First-principles data

Within DFT (PBE), AuAl (space group P2₁3) is found to have an atomic volume of 17.1 Å3/atom.
LiMnP (space group P4/nmm) was studied in r2SCAN meta-GGA, where its atomic volume equals 16.4 Å3/atom.